Relaxed structures from a DFT study of Sc on Si's site at the C core of the basal 90° Shockley partial in SiC (P63mc)

They can include metastable forms and reference structures, such as a clean host or a free molecule. Learned potentials proposed many of the starting structures, and made any amorphous part.

The defect in the dipole's cell (C448ScSi447, net moment 1 μB), relaxed in r2SCAN:
896
Lattice="19.5527 -20.1928 -1.5565 17.7566 20.1928 1.5522 0 0 12.3107" pbc="T T T"
C 8.9 -5.507 -0.068
C 17.578 -17.965 -0.011
Si 19.368 -17.34 -0.005
C 19.453 -15.447 -0.007
Si 15.938 -14.797 -0.009
Si 21.241 -14.819 -0.006
C 15.97 -12.907 -0.01
C 21.283 -12.917 -0.009
Si 14.206 -12.279 -0.012
Si 19.512 -12.286 -0.009
Si 24.849 -12.297 -0.014
C 14.206 -10.407 -0.014
C 19.521 -10.395 -0.011
C 24.864 -10.388 -0.011
Si 12.431 -9.798 -0.016
Si 17.743 -9.767 -0.011
Si 28.433 -9.753 -0.012
Si 23.083 -9.749 -0.01
C 12.416 -7.925 -0.023
C 17.723 -7.875 -0.012
C 23.076 -7.839 -0.009
C 28.443 -7.825 -0.007
Si 8.888 -7.359 -0.037
Si 14.177 -7.294 -0.016
Si 19.491 -7.24 -0.011
Si 24.858 -7.193 -0.007
Si 30.236 -7.202 -0.015
C 14.139 -5.421 -0.015
C 19.439 -5.351 -0.01
C 24.83 -5.281 -0.003
C 30.263 -5.285 -0.019
Si 10.665 -4.912 -0.028
Si 5.417 -4.809 -0.021
Si 15.881 -4.755 -0.011
Si 21.203 -4.704 -0.01
Si 32.084 -4.688 -0.01
Si 26.62 -4.614 0.032
C 10.697 -3.086 -0.03
C 5.506 -2.919 -0.017
C 15.783 -2.864 -0.006
C 21.087 -2.81 -0.013
C 32.166 -2.782 -0.015
Si 13.999 -2.27 -0.002
Si 3.801 -2.234 0.013
Si 19.268 -2.198 -0.009
Si 24.642 -2.113 0.011
Si 30.377 -2.106 -0.028
C 13.777 -0.381 0.005
C 19.055 -0.313 -0.007
C 36.014 -0.303 -0.003
C 26.565 -2.681 0.092
C 4.071 -0.339 0.075
Si 11.966 0.184 0.076
Si 5.943 0.263 0.119
Si 27.169 0.537 0.371
Sc 9.127 0.214 0.992
C 8.106 -3.007 1.354
Si 25.077 0.535 1.403
C 20.229 -17.978 1.537
Si 22.035 -17.357 1.543
C 22.117 -15.46 1.535
C 16.806 -15.433 1.529
Si 18.583 -14.808 1.53
Si 23.916 -14.84 1.531
C 13.325 -12.886 1.528
C 18.623 -12.912 1.529
C 23.952 -12.929 1.528
Si 16.857 -12.283 1.528
Si 22.177 -12.289 1.53
C 11.55 -10.416 1.525
C 16.861 -10.401 1.526
C 22.19 -10.389 1.529
C 27.539 -10.397 1.527
Si 9.773 -9.812 1.522
Si 15.086 -9.782 1.526
Si 20.408 -9.76 1.529
Si 25.759 -9.745 1.528
C 9.768 -7.948 1.509
C 15.067 -7.9 1.523
C 20.392 -7.86 1.529
C 25.763 -7.825 1.531
Si 11.535 -7.337 1.524
Si 16.827 -7.26 1.527
Si 22.168 -7.222 1.53
Si 27.55 -7.182 1.536
C 11.518 -5.479 1.526
C 6.27 -5.447 1.514
C 16.777 -5.375 1.528
C 22.12 -5.328 1.53
C 27.558 -5.263 1.548
Si 8.047 -4.872 1.454
Si 13.254 -4.803 1.525
Si 18.53 -4.727 1.529
Si 23.893 -4.672 1.533
Si 29.387 -4.653 1.534
C 2.898 -2.866 1.542
C 13.186 -2.926 1.534
C 18.415 -2.834 1.53
C 23.776 -2.779 1.535
C 29.456 -2.757 1.534
Si 6.399 -2.346 1.525
Si 11.416 -2.332 1.524
Si 16.613 -2.22 1.536
Si 21.939 -2.173 1.531
Si 33.12 -2.173 1.528
C 16.386 -0.335 1.549
C 21.691 -0.291 1.528
C 33.362 -0.28 1.502
Si 19.891 0.328 1.536
Si 35.163 0.337 1.526
Si 29.926 0.395 1.525
C 14.369 2.169 1.545
C 19.721 2.22 1.539
C 8.876 2.3 1.484
Si 10.696 2.768 1.537
Si 16.142 2.816 1.542
Si 21.465 2.865 1.538
Si 31.857 2.893 1.545
C 5.244 4.711 1.544
C 10.684 4.68 1.536
C 16.06 4.708 1.541
C 21.392 4.749 1.544
C 31.92 4.778 1.544
Si 7.049 5.335 1.525
Si 12.461 5.32 1.542
Si 17.831 5.353 1.541
Si 28.424 5.455 1.548
C 12.443 7.232 1.542
C 17.794 7.249 1.543
C 7.073 7.251 1.533
C 23.116 7.282 1.546
C 28.425 7.319 1.542
Si 10.653 7.862 1.541
Si 16.009 7.867 1.543
Si 21.34 7.887 1.544
Si 26.65 7.913 1.547
C 10.658 9.78 1.544
C 16.006 9.764 1.544
C 21.329 9.766 1.542
C 26.644 9.773 1.537
Si 14.229 10.403 1.545
Si 19.558 10.396 1.543
Si 24.868 10.381 1.539
C 24.869 12.25 1.534
C 14.253 12.31 1.548
C 19.575 12.288 1.545
Si 16.043 12.93 1.548
Si 21.351 12.901 1.542
C 21.397 14.784 1.544
Si 27.662 -2.091 1.608
C 11.165 -0.507 1.559
C 1.352 -0.314 1.553
Si 3.159 0.31 1.573
Si 14.557 0.274 1.573
C 3.348 2.201 1.557
C 30.082 2.288 1.559
C 24.909 2.387 1.55
Si 5.172 2.811 1.559
Si 26.66 2.99 1.602
C 26.663 4.846 1.573
Si 23.143 5.403 1.55
C 16.1 14.825 1.55
Si 17.896 15.451 1.551
C 18.01 17.348 1.558
Si 16.26 17.995 1.554
C 28.156 -0.238 1.737
C 6.795 -0.509 1.772
C 8.243 -0.58 2.656
Si 8.829 -2.348 2.929
Si 8.886 -7.343 3.043
C 8.884 -5.483 3.018
Si 10.627 -4.843 3.048
Si 24.683 -2.117 3.043
C 24.409 -0.236 3
C 30.821 -0.248 3.015
Si 22.552 0.361 3.047
Si 7.919 2.788 3.005
C 17.574 -17.964 3.068
Si 19.365 -17.34 3.073
C 19.451 -15.447 3.071
Si 15.949 -14.784 3.069
Si 21.238 -14.819 3.072
C 15.977 -12.9 3.068
C 21.281 -12.917 3.069
Si 14.208 -12.281 3.068
Si 19.51 -12.286 3.069
Si 24.85 -12.297 3.066
C 14.208 -10.41 3.066
C 19.52 -10.395 3.068
C 24.864 -10.388 3.068
Si 12.434 -9.802 3.063
Si 17.742 -9.768 3.066
Si 28.433 -9.752 3.068
Si 23.083 -9.749 3.068
C 12.422 -7.935 3.057
C 17.722 -7.876 3.066
C 23.077 -7.84 3.068
C 28.443 -7.824 3.076
Si 14.178 -7.292 3.061
Si 19.49 -7.241 3.067
Si 24.859 -7.194 3.07
Si 30.237 -7.202 3.078
C 14.14 -5.418 3.062
C 19.437 -5.352 3.068
C 24.833 -5.285 3.069
C 30.265 -5.285 3.085
Si 5.42 -4.81 3.064
Si 15.878 -4.751 3.067
Si 21.201 -4.706 3.069
Si 32.091 -4.695 3.076
Si 26.623 -4.617 3.076
C 10.587 -2.96 3.055
C 5.515 -2.927 3.069
C 15.775 -2.858 3.073
C 21.081 -2.814 3.068
C 32.185 -2.801 3.08
C 26.573 -2.685 3.078
Si 13.982 -2.255 3.075
Si 3.798 -2.24 3.08
Si 19.264 -2.199 3.07
Si 30.415 -2.11 3.071
C 13.692 -0.373 3.129
C 3.984 -0.341 3.112
C 19.043 -0.316 3.067
C 36.003 -0.301 3.076
Si 11.778 0.192 3.137
Si 0.505 0.324 3.095
Si 17.241 0.309 3.078
Si 32.564 0.361 3.053
C 11.637 2.108 3.08
C 6.057 2.154 3.084
C 17.063 2.202 3.077
C 22.351 2.247 3.079
C 32.71 2.255 3.078
C 27.525 2.376 3.148
Si 13.432 2.772 3.085
Si 18.819 2.842 3.075
Si 24.068 2.93 3.1
Si 34.484 2.871 3.079
Si 29.275 2.997 3.093
C 7.931 4.699 3.064
C 13.368 4.676 3.08
C 18.736 4.729 3.079
C 24.028 4.801 3.1
C 29.299 4.849 3.083
Si 9.748 5.296 3.073
Si 15.148 5.331 3.082
Si 20.496 5.373 3.081
Si 25.78 5.443 3.106
Si 31.069 5.434 3.082
C 9.755 7.223 3.08
C 15.118 7.237 3.082
C 20.46 7.262 3.082
C 25.768 7.31 3.09
Si 7.975 7.877 3.078
Si 13.331 7.862 3.083
Si 18.68 7.878 3.081
Si 23.992 7.903 3.085
Si 29.31 7.914 3.081
C 13.332 9.77 3.085
C 18.672 9.766 3.082
C 23.984 9.769 3.079
Si 11.553 10.424 3.084
Si 16.898 10.399 3.083
Si 22.213 10.392 3.08
C 11.57 12.348 3.087
C 16.921 12.298 3.085
C 22.222 12.274 3.08
Si 18.703 12.919 3.085
Si 23.997 12.872 3.073
Si 13.369 12.953 3.086
C 18.76 14.81 3.087
C 13.415 14.853 3.087
Si 20.546 15.431 3.085
Si 15.225 15.468 3.088
C 15.332 17.367 3.09
Si 18.918 17.982 3.096
Si 5.779 0.262 3.161
Si 27.875 0.564 3.443
Si 8.314 0.228 4.345
C 8.063 -3.022 4.506
Si 29.97 0.539 4.473
C 8.774 2.101 4.527
C 20.228 -17.977 4.612
Si 22.032 -17.355 4.618
C 22.114 -15.459 4.611
C 16.803 -15.436 4.608
Si 18.582 -14.809 4.61
Si 23.913 -14.84 4.606
C 13.322 -12.893 4.607
C 18.622 -12.913 4.608
C 23.95 -12.929 4.604
Si 16.856 -12.283 4.608
Si 22.176 -12.29 4.607
C 11.55 -10.416 4.602
C 16.861 -10.4 4.606
C 22.19 -10.39 4.607
C 27.539 -10.399 4.605
Si 9.774 -9.813 4.597
Si 15.086 -9.78 4.604
Si 20.409 -9.759 4.606
Si 25.76 -9.746 4.607
C 9.768 -7.95 4.581
C 15.066 -7.898 4.602
C 20.394 -7.858 4.606
C 25.762 -7.823 4.609
Si 11.533 -7.331 4.587
Si 16.827 -7.259 4.604
Si 22.171 -7.219 4.607
Si 27.546 -7.173 4.615
C 6.261 -5.463 4.596
C 11.514 -5.47 4.579
C 16.776 -5.375 4.605
C 22.127 -5.322 4.607
C 27.536 -5.239 4.626
Si 8.026 -4.873 4.559
Si 13.254 -4.805 4.598
Si 18.529 -4.727 4.607
Si 23.905 -4.665 4.606
Si 29.341 -4.601 4.61
C 2.898 -2.861 4.619
C 13.188 -2.926 4.606
C 18.414 -2.835 4.609
C 23.811 -2.763 4.598
C 29.339 -2.628 4.606
Si 11.42 -2.373 4.616
Si 6.388 -2.289 4.614
Si 16.614 -2.219 4.61
Si 21.951 -2.171 4.6
Si 33.131 -2.174 4.61
C 1.361 -0.315 4.642
C 16.404 -0.333 4.616
C 21.692 -0.292 4.576
C 33.363 -0.282 4.608
Si 14.589 0.282 4.625
Si 19.89 0.328 4.596
Si 35.161 0.337 4.619
Si 25.117 0.388 4.599
C 3.361 2.195 4.643
C 14.389 2.176 4.616
C 19.716 2.22 4.613
C 24.955 2.285 4.631
C 30.14 2.39 4.622
Si 10.667 2.681 4.599
Si 5.191 2.797 4.641
Si 16.153 2.822 4.616
Si 21.458 2.865 4.615
Si 31.891 2.935 4.619
C 10.647 4.623 4.613
C 5.248 4.702 4.628
C 16.067 4.712 4.618
C 21.39 4.751 4.619
C 26.66 4.832 4.649
C 31.94 4.807 4.62
Si 7.052 5.328 4.609
Si 12.445 5.295 4.616
Si 17.835 5.355 4.618
Si 23.137 5.416 4.626
Si 28.424 5.445 4.631
C 7.073 7.247 4.619
C 12.432 7.218 4.619
C 17.797 7.251 4.62
C 23.112 7.29 4.623
C 28.425 7.313 4.623
Si 10.651 7.862 4.618
Si 16.011 7.869 4.62
Si 21.337 7.89 4.621
Si 26.65 7.911 4.626
C 10.658 9.78 4.622
C 16.007 9.766 4.621
C 21.328 9.768 4.619
C 26.644 9.771 4.615
Si 14.23 10.406 4.622
Si 19.558 10.397 4.621
Si 24.869 10.383 4.616
C 14.253 12.314 4.624
C 19.575 12.289 4.622
C 24.87 12.254 4.611
Si 16.043 12.931 4.624
Si 21.351 12.901 4.62
C 16.1 14.826 4.626
C 21.398 14.784 4.621
Si 17.896 15.453 4.627
C 18.009 17.351 4.633
Si 16.257 17.996 4.631
Si 27.38 -2.062 4.674
C 6.562 -0.387 4.725
Si 3.178 0.303 4.67
Si 26.667 2.972 4.675
C 11.016 -0.543 4.817
C 26.893 -0.231 4.798
C 9.482 -0.555 5.521
Si 8.978 -2.392 5.971
C 17.578 -17.965 6.144
C 19.452 -15.448 6.149
Si 15.938 -14.797 6.146
Si 21.239 -14.82 6.149
C 15.97 -12.907 6.145
C 21.281 -12.917 6.147
Si 14.206 -12.279 6.144
Si 19.511 -12.286 6.146
Si 24.85 -12.302 6.142
C 14.206 -10.407 6.141
C 19.521 -10.395 6.145
C 24.865 -10.391 6.145
Si 12.431 -9.797 6.139
Si 17.743 -9.767 6.144
Si 23.083 -9.751 6.145
Si 28.434 -9.752 6.143
C 12.416 -7.925 6.133
C 17.724 -7.875 6.142
C 23.077 -7.84 6.146
C 28.444 -7.824 6.149
Si 8.887 -7.36 6.119
Si 14.175 -7.289 6.139
Si 19.492 -7.24 6.144
Si 24.859 -7.193 6.148
Si 30.237 -7.201 6.14
C 8.895 -5.513 6.092
C 14.136 -5.413 6.141
C 19.44 -5.351 6.144
C 30.263 -5.285 6.136
Si 10.65 -4.895 6.13
Si 5.411 -4.813 6.132
Si 15.879 -4.752 6.144
Si 21.204 -4.704 6.145
Si 32.084 -4.687 6.145
C 10.658 -3.064 6.139
C 5.489 -2.928 6.133
C 15.78 -2.861 6.149
C 21.089 -2.81 6.141
C 32.166 -2.782 6.14
Si 13.995 -2.259 6.148
Si 19.27 -2.198 6.144
Si 30.377 -2.106 6.128
C 19.058 -0.313 6.146
C 24.232 -0.26 6.102
C 30.644 -0.216 6.08
Si 22.488 0.352 6.127
Si 32.498 0.371 6.126
C 11.682 2.118 6.139
C 22.342 2.247 6.15
Si 7.942 2.739 6.108
Si 13.459 2.792 6.148
C 7.949 4.66 6.141
Si 9.754 5.288 6.149
Si 19.367 -17.341 6.15
C 24.831 -5.282 6.152
Si 26.62 -4.614 6.187
C 26.565 -2.681 6.247
Si 3.79 -2.235 6.167
Si 24.642 -2.113 6.166
C 13.786 -0.371 6.17
C 4.034 -0.341 6.236
C 36.013 -0.303 6.152
Si 11.989 0.223 6.199
Si 0.5 0.324 6.17
Si 17.244 0.31 6.156
C 6.086 2.153 6.199
C 17.064 2.203 6.157
C 32.698 2.256 6.157
C 27.513 2.354 6.227
Si 18.821 2.841 6.155
Si 24.062 2.934 6.153
Si 29.267 2.945 6.176
Si 34.48 2.867 6.16
C 13.377 4.687 6.155
C 18.737 4.729 6.158
C 24.025 4.803 6.158
C 29.292 4.818 6.169
Si 15.155 5.337 6.155
Si 20.497 5.373 6.159
Si 25.78 5.441 6.18
Si 31.062 5.422 6.16
C 9.756 7.217 6.156
C 15.121 7.24 6.158
C 20.461 7.262 6.16
C 25.767 7.308 6.166
Si 7.976 7.876 6.155
Si 13.332 7.86 6.156
Si 18.681 7.878 6.159
Si 23.992 7.902 6.162
Si 29.31 7.915 6.159
C 13.334 9.767 6.16
C 18.672 9.766 6.16
C 23.983 9.769 6.156
Si 11.556 10.418 6.161
Si 16.898 10.399 6.161
Si 22.211 10.39 6.158
C 11.576 12.336 6.165
C 16.921 12.299 6.163
C 22.219 12.27 6.158
Si 18.702 12.92 6.162
Si 23.993 12.865 6.151
Si 13.371 12.95 6.166
C 13.421 14.85 6.169
C 18.758 14.811 6.164
Si 20.545 15.433 6.162
Si 15.229 15.467 6.167
C 15.339 17.365 6.17
Si 18.918 17.982 6.175
Si 5.896 0.256 6.293
Si 27.168 0.537 6.526
Si 9.416 0.209 7.331
C 8.073 -3.03 7.516
Si 8.034 -4.881 7.608
Si 25.077 0.535 7.558
C 8.967 2.103 7.583
C 20.228 -17.978 7.693
Si 22.033 -17.357 7.698
C 22.115 -15.461 7.69
C 16.805 -15.433 7.684
Si 18.582 -14.807 7.686
Si 23.913 -14.842 7.684
C 13.326 -12.886 7.683
C 18.623 -12.912 7.684
C 23.949 -12.931 7.682
Si 16.856 -12.283 7.683
Si 22.176 -12.29 7.684
C 11.55 -10.417 7.679
C 16.861 -10.401 7.681
C 22.19 -10.39 7.684
C 27.541 -10.399 7.681
Si 9.774 -9.814 7.677
Si 15.086 -9.782 7.68
Si 20.408 -9.76 7.684
Si 25.76 -9.747 7.683
C 9.769 -7.951 7.663
C 15.068 -7.9 7.676
C 20.393 -7.86 7.684
C 25.763 -7.825 7.686
Si 11.535 -7.334 7.676
Si 16.828 -7.26 7.68
Si 22.168 -7.222 7.685
Si 27.55 -7.182 7.692
C 6.259 -5.457 7.669
C 11.517 -5.475 7.676
C 16.779 -5.375 7.681
C 22.121 -5.328 7.685
C 27.559 -5.263 7.703
Si 13.249 -4.796 7.677
Si 18.531 -4.727 7.683
Si 23.893 -4.673 7.688
Si 29.387 -4.653 7.689
C 2.891 -2.87 7.699
C 13.177 -2.904 7.687
C 18.419 -2.834 7.684
C 23.776 -2.779 7.69
C 29.457 -2.756 7.689
Si 6.37 -2.363 7.674
Si 11.405 -2.321 7.667
Si 16.619 -2.219 7.687
Si 21.94 -2.173 7.686
Si 33.12 -2.173 7.684
C 11.161 -0.43 7.727
C 1.341 -0.315 7.714
C 16.401 -0.333 7.701
C 21.692 -0.292 7.683
C 33.362 -0.28 7.658
Si 3.143 0.307 7.731
Si 14.584 0.282 7.719
Si 19.892 0.328 7.691
Si 35.163 0.336 7.682
Si 29.927 0.394 7.68
C 3.348 2.199 7.716
C 14.38 2.176 7.699
C 19.72 2.221 7.694
C 30.082 2.288 7.714
C 24.908 2.387 7.706
Si 5.175 2.807 7.71
Si 10.752 2.76 7.671
Si 16.151 2.821 7.696
Si 21.465 2.865 7.693
Si 31.857 2.893 7.7
C 5.243 4.707 7.702
C 10.685 4.663 7.69
C 16.064 4.712 7.696
C 21.392 4.75 7.699
C 26.663 4.845 7.728
C 31.92 4.778 7.699
Si 7.052 5.316 7.675
Si 12.466 5.317 7.695
Si 17.834 5.355 7.696
Si 23.144 5.403 7.705
Si 28.424 5.455 7.703
C 7.075 7.238 7.691
C 12.441 7.228 7.697
C 17.796 7.251 7.698
C 23.116 7.282 7.701
C 28.425 7.319 7.697
Si 10.653 7.858 7.696
Si 16.011 7.87 7.698
Si 21.34 7.887 7.699
Si 26.65 7.912 7.702
C 10.658 9.777 7.7
C 16.007 9.765 7.7
C 21.328 9.765 7.697
C 26.644 9.773 7.692
Si 14.229 10.403 7.7
Si 19.558 10.396 7.699
Si 24.868 10.381 7.694
C 24.868 12.248 7.689
C 14.253 12.31 7.703
C 19.573 12.287 7.7
Si 16.043 12.93 7.703
Si 21.349 12.899 7.697
C 16.1 14.825 7.705
C 21.391 14.781 7.698
Si 17.896 15.451 7.705
C 18.01 17.348 7.712
Si 16.26 17.995 7.709
Si 27.662 -2.091 7.763
Si 26.66 2.99 7.757
C 6.72 -0.522 7.897
C 28.156 -0.238 7.892
C 8.232 -0.52 8.548
Si 8.817 -2.351 9.051
Si 7.937 2.724 9.146
C 17.573 -17.964 9.224
Si 19.364 -17.339 9.229
C 19.45 -15.446 9.226
Si 15.948 -14.784 9.224
Si 21.238 -14.818 9.227
C 15.977 -12.9 9.223
C 21.281 -12.916 9.224
Si 14.208 -12.282 9.223
Si 19.51 -12.286 9.224
Si 24.85 -12.299 9.217
C 14.209 -10.41 9.22
C 19.52 -10.395 9.223
C 24.865 -10.389 9.222
Si 12.434 -9.803 9.217
Si 17.742 -9.768 9.221
Si 28.433 -9.752 9.223
Si 23.083 -9.75 9.223
C 12.424 -7.936 9.209
C 17.722 -7.876 9.22
C 23.077 -7.84 9.224
C 28.444 -7.824 9.231
Si 8.886 -7.35 9.196
Si 14.179 -7.294 9.212
Si 19.491 -7.241 9.222
Si 24.859 -7.194 9.225
Si 30.237 -7.202 9.233
C 8.884 -5.49 9.168
C 14.144 -5.418 9.209
C 19.438 -5.352 9.223
C 24.833 -5.285 9.225
C 30.265 -5.285 9.241
Si 5.413 -4.819 9.218
Si 10.625 -4.846 9.192
Si 15.883 -4.752 9.219
Si 21.201 -4.706 9.224
Si 32.091 -4.695 9.231
Si 26.623 -4.617 9.232
C 10.584 -2.954 9.194
C 5.5 -2.939 9.228
C 15.785 -2.859 9.222
C 21.082 -2.815 9.223
C 32.186 -2.801 9.235
C 26.573 -2.685 9.234
Si 14 -2.256 9.223
Si 3.788 -2.248 9.238
Si 19.266 -2.199 9.225
Si 24.683 -2.117 9.199
Si 30.415 -2.11 9.226
C 19.046 -0.316 9.224
C 36.001 -0.301 9.235
C 24.409 -0.236 9.155
C 30.821 -0.248 9.171
Si 17.247 0.309 9.234
Si 22.552 0.361 9.202
Si 32.564 0.361 9.209
C 6.066 2.132 9.234
C 11.664 2.113 9.239
C 17.064 2.203 9.235
C 22.351 2.247 9.235
C 32.709 2.254 9.233
Si 13.453 2.782 9.242
Si 18.82 2.843 9.232
Si 34.484 2.87 9.234
Si 29.275 2.997 9.249
C 7.951 4.645 9.196
C 13.373 4.681 9.236
C 18.736 4.73 9.235
C 29.298 4.849 9.238
Si 9.757 5.282 9.226
Si 15.153 5.334 9.237
Si 20.496 5.373 9.237
Si 31.069 5.433 9.238
C 9.755 7.212 9.234
C 15.12 7.238 9.237
C 20.461 7.262 9.237
C 25.768 7.309 9.245
Si 7.976 7.875 9.229
Si 13.331 7.861 9.238
Si 18.681 7.877 9.237
Si 23.992 7.902 9.24
Si 29.31 7.913 9.236
C 13.332 9.769 9.24
C 18.672 9.765 9.237
C 23.983 9.768 9.234
Si 11.554 10.423 9.239
Si 16.898 10.399 9.239
Si 22.211 10.39 9.236
C 11.571 12.347 9.242
C 16.92 12.298 9.241
C 22.218 12.27 9.235
Si 18.701 12.918 9.24
Si 23.992 12.866 9.227
Si 13.369 12.953 9.241
C 18.756 14.808 9.243
C 13.415 14.853 9.242
Si 20.542 15.428 9.24
Si 15.226 15.468 9.244
C 15.332 17.367 9.246
C 13.728 -0.372 9.269
C 3.972 -0.348 9.274
Si 5.759 0.24 9.301
Si 11.876 0.211 9.291
Si 0.502 0.323 9.255
C 27.525 2.376 9.303
Si 24.068 2.929 9.255
C 24.027 4.801 9.255
Si 25.78 5.443 9.262
Si 18.913 17.981 9.253
Si 27.875 0.564 9.598
Si 8.337 0.211 10.318
C 8.059 -3.023 10.633
Si 29.97 0.539 10.628
C 9.769 -7.951 10.736
Si 11.535 -7.335 10.738
C 11.52 -5.473 10.725
Si 8.027 -4.887 10.702
Si 13.266 -4.819 10.749
C 21.692 -0.292 10.733
C 8.792 2.066 10.703
Si 7.053 5.322 10.745
C 20.229 -17.976 10.766
Si 22.033 -17.353 10.772
C 22.116 -15.459 10.764
C 16.803 -15.435 10.763
Si 18.582 -14.809 10.766
Si 23.915 -14.839 10.759
C 13.322 -12.893 10.762
C 18.623 -12.913 10.764
C 23.952 -12.929 10.757
Si 16.857 -12.283 10.763
Si 22.177 -12.29 10.761
C 11.551 -10.416 10.756
C 16.861 -10.4 10.761
C 22.19 -10.389 10.762
C 27.538 -10.399 10.758
Si 9.774 -9.814 10.752
Si 15.086 -9.78 10.758
Si 20.409 -9.759 10.761
Si 25.76 -9.745 10.761
C 15.066 -7.898 10.755
C 20.394 -7.858 10.761
C 25.762 -7.823 10.764
Si 16.827 -7.26 10.759
Si 22.17 -7.219 10.762
Si 27.545 -7.173 10.77
C 6.261 -5.464 10.751
C 16.777 -5.375 10.759
C 22.127 -5.322 10.763
C 27.536 -5.239 10.782
Si 18.53 -4.727 10.762
Si 23.904 -4.665 10.762
Si 29.341 -4.602 10.766
C 2.898 -2.863 10.781
C 13.219 -2.943 10.751
C 18.416 -2.835 10.764
C 23.81 -2.763 10.753
C 29.339 -2.628 10.762
Si 11.464 -2.418 10.752
Si 6.385 -2.304 10.763
Si 16.617 -2.221 10.766
Si 21.951 -2.171 10.756
Si 33.131 -2.174 10.766
Si 27.38 -2.062 10.829
C 6.627 -0.406 10.845
C 1.363 -0.315 10.802
C 16.408 -0.335 10.772
C 33.362 -0.282 10.764
Si 3.18 0.304 10.828
Si 14.598 0.28 10.784
Si 19.89 0.327 10.754
Si 35.159 0.338 10.776
Si 25.117 0.388 10.754
C 3.363 2.194 10.795
C 14.386 2.174 10.779
C 19.716 2.22 10.769
C 24.955 2.285 10.787
C 30.14 2.39 10.777
Si 10.684 2.679 10.758
Si 5.193 2.793 10.79
Si 16.153 2.821 10.776
Si 21.458 2.865 10.771
Si 31.89 2.935 10.774
Si 26.667 2.972 10.831
C 10.649 4.617 10.77
C 5.25 4.698 10.776
C 16.066 4.711 10.775
C 21.389 4.751 10.775
C 26.66 4.832 10.804
C 31.94 4.807 10.775
Si 12.447 5.293 10.774
Si 17.835 5.355 10.775
Si 23.137 5.416 10.782
Si 28.424 5.445 10.786
C 7.074 7.242 10.76
C 12.432 7.216 10.775
C 17.796 7.25 10.776
C 23.112 7.29 10.779
C 28.425 7.312 10.778
Si 10.651 7.86 10.773
Si 16.011 7.869 10.776
Si 21.337 7.89 10.777
Si 26.65 7.911 10.781
C 10.658 9.778 10.776
C 16.006 9.765 10.777
C 21.327 9.767 10.775
C 26.644 9.771 10.77
Si 14.23 10.406 10.777
Si 19.557 10.396 10.777
Si 24.869 10.381 10.771
C 14.253 12.313 10.78
C 19.573 12.287 10.778
C 24.869 12.252 10.765
Si 16.042 12.931 10.78
Si 21.348 12.898 10.775
C 16.099 14.826 10.782
C 21.392 14.78 10.777
Si 17.895 15.452 10.783
C 18.008 17.35 10.791
Si 16.256 17.995 10.788
C 11.083 -0.576 10.876
C 26.893 -0.231 10.954
C 9.62 -0.729 11.22
Si 9.026 -2.453 12.085
C 30.643 -0.216 12.236
C 24.232 -0.26 12.258
Si 0.501 0.325 12.327
Si 17.239 0.308 12.316
Si 22.488 0.352 12.283
Si 32.497 0.371 12.282
C 11.646 2.091 12.308
C 6.085 2.158 12.347
C 17.062 2.201 12.315
C 22.342 2.246 12.305
C 32.698 2.256 12.312
Si 7.922 2.792 12.287
Si 13.441 2.778 12.312
Si 18.819 2.839 12.312
Si 24.062 2.934 12.309
Si 29.267 2.946 12.331
Si 34.48 2.867 12.316
C 7.939 4.697 12.275
C 13.369 4.678 12.313
C 18.736 4.728 12.314
C 24.025 4.802 12.314
C 29.292 4.818 12.324
Si 9.754 5.296 12.306
Si 15.15 5.331 12.312
Si 20.496 5.372 12.315
Si 25.78 5.441 12.336
Si 31.062 5.422 12.316
C 9.756 7.222 12.31
C 15.119 7.236 12.313
C 20.46 7.262 12.316
C 25.768 7.308 12.322
Si 7.975 7.875 12.305
Si 13.331 7.861 12.313
Si 18.68 7.877 12.315
Si 23.992 7.902 12.318
Si 29.31 7.915 12.314
C 13.333 9.767 12.314
C 18.672 9.765 12.316
C 23.984 9.769 12.312
Si 11.556 10.419 12.316
Si 16.898 10.399 12.317
Si 22.211 10.389 12.313
C 11.576 12.336 12.32
C 16.921 12.298 12.318
C 22.219 12.27 12.313
Si 18.702 12.919 12.318
Si 23.993 12.862 12.307
Si 13.371 12.95 12.321
C 13.421 14.85 12.324
C 18.758 14.81 12.321
Si 20.544 15.431 12.32
Si 15.228 15.467 12.323
C 15.338 17.365 12.327
Si 18.918 17.981 12.334
C 27.513 2.354 12.382
